Simulation summary

Q: What does harmonic transition-state theory on rev-vdW-DF2 give for the reaction MoH2Cp2* → MoHCp2* + H* on Mo(110) precovered with 4.6 H per nm² (surface cell area 1.75 nm²) (remark: this method missed its lab check on clean surfaces' barriers; may be too fast, as any rise to the separated fragments isn't counted)?
A: The log10 of the forward rate constant in s⁻¹ (200 °C) is 10.7, the log10 of the forward rate constant in s⁻¹ (300 °C) is 11.2, the log10 of the forward rate constant in s⁻¹ (400 °C) is 11.5 and the log10 of the reaction probability per collision from the gas (300 °C, if the layer doesn't block it) is 0.0.

Q: What does harmonic transition-state theory on rev-vdW-DF2 give for the reaction dmbd* + O* → CH3C(CH)C(CH2)CH3* + OH* on Ru(0001) (dmbd: 2,3-dimethylbutadiene) (remark: this method missed its lab check on barriers)?
A: The log10 of the forward rate constant in s⁻¹ (200 °C, per site at unit coverages) is 0.5, the log10 of the forward rate constant in s⁻¹ (300 °C, per site at unit coverages) is 2.8, the log10 of the forward rate constant in s⁻¹ (400 °C, per site at unit coverages) is 4.4 and the log10 of the backward rate constant in s⁻¹ (300 °C, per site at unit coverages) is 4.8.

Q: What does harmonic transition-state theory on RPBE//rev-vdW-DF2 give for the MoCl(a) → Mo(a) + Cl(a) dissociation step on the Si-terminated (112) facet of tetragonal MoSi2?
A: The log10 of the forward rate constant in s⁻¹ (200 °C) is 0.1, the log10 of the forward rate constant in s⁻¹ (300 °C) is 2.2, the log10 of the forward rate constant in s⁻¹ (400 °C) is 3.7 and the log10 of the backward rate constant in s⁻¹ (300 °C, per site at unit coverages) is 7.9.

Task: estimate the harmonic transition-state theory on r2SCAN+rVV10//rev-vdW-DF2 result for SiClOCH(CH2N(CH3)2)(CH3)* → dmap* + SiCl* on Ni-terminated δ-Ni2Si(100) (b < a < c) (dmap: 1-dimethylamino-2-propoxide) (remark: the same calculation in rev-vdW-DF2 missed its lab check on barriers; the barrier may be far too high, as the path may not begin at the reactant's lowest pose).
Answer: log10 of the forward rate constant in s⁻¹ (200 °C) 1.8, log10 of the forward rate constant in s⁻¹ (300 °C) 3.6, log10 of the forward rate constant in s⁻¹ (400 °C) 4.9 and log10 of the backward rate constant in s⁻¹ (300 °C, per site at unit coverages) 7.6

Task: estimate the harmonic transition-state theory on RPBE//rev-vdW-DF2 result for the step in which adsorbed CHCHCHCCHC and adsorbed O react to give adsorbed CCHCHCCHC and adsorbed OH on Rh(111).
Answer: log10 of the forward rate constant in s⁻¹ (200 °C, per site at unit coverages) -0.2, log10 of the forward rate constant in s⁻¹ (300 °C, per site at unit coverages) 2.2, log10 of the forward rate constant in s⁻¹ (400 °C, per site at unit coverages) 3.9 and log10 of the backward rate constant in s⁻¹ (300 °C, per site at unit coverages) 2.3

Task: estimate the harmonic transition-state theory on r2SCAN+rVV10//rev-vdW-DF2 result for the H-transfer step from adsorbed Ir(CH2CHCH2)(CO)3 to the Ir(211) surface, Ir(CH2CHCH2)(CO)3* → Ir(CH2CCH2)(CO)3* + H* (remark: the same calculation in rev-vdW-DF2 missed its lab check on barriers; it probably has a faster way to split).
Answer: log10 of the forward rate constant in s⁻¹ (200 °C) 13.0, log10 of the forward rate constant in s⁻¹ (300 °C) 13.1, log10 of the forward rate constant in s⁻¹ (400 °C) 13.1, log10 of the backward rate constant in s⁻¹ (300 °C, per site at unit coverages) 1.5 and log10 of the reaction probability per collision from the gas (300 °C) 0.0

Task: estimate the harmonic transition-state theory on r2SCAN+rVV10//rev-vdW-DF2 result for the reaction Al(CH3CH(CH2)CH3)2(CH3)* → Al(CH3CH(CH2)CH3)(CH3)* + CH3CH(CH2)CH3* on Al-terminated γ-TiAl(110) (remark: the same calculation in rev-vdW-DF2 missed its lab check on barriers; the slab's lower magnetic state isn't used).
Answer: log10 of the forward rate constant in s⁻¹ (200 °C) 11.5, log10 of the forward rate constant in s⁻¹ (300 °C) 11.8, log10 of the forward rate constant in s⁻¹ (400 °C) 12.0, log10 of the backward rate constant in s⁻¹ (300 °C, per site at unit coverages) 9.7 and log10 of the reaction probability per collision from the gas (300 °C) 0.0

Q: What does harmonic transition-state theory on optB88-vdW//rev-vdW-DF2 give for the reaction SiClCH3* → CH3* + SiCl* on Si-terminated C49-TiSi2(021) (axes a < c < b) (remark: the same calculation in rev-vdW-DF2 missed its lab check on barriers)?
A: The log10 of the forward rate constant in s⁻¹ (200 °C) is -0.4, the log10 of the forward rate constant in s⁻¹ (300 °C) is 1.8, the log10 of the forward rate constant in s⁻¹ (400 °C) is 3.4 and the log10 of the backward rate constant in s⁻¹ (300 °C, per site at unit coverages) is -1.0.

Task: estimate the harmonic transition-state theory on optB88-vdW//rev-vdW-DF2 result for CH2NH(ads) → CHNH(ads) + H(ads) on CoAl(110) with mixed Al/Co termination (remark: the same calculation in rev-vdW-DF2 missed its lab check on barriers).
Answer: log10 of the forward rate constant in s⁻¹ (200 °C) 12.9, log10 of the forward rate constant in s⁻¹ (300 °C) 13.0, log10 of the forward rate constant in s⁻¹ (400 °C) 13.0, log10 of the backward rate constant in s⁻¹ (300 °C, per site at unit coverages) 7.4 and log10 of the reaction probability per collision from the gas (300 °C) 0.0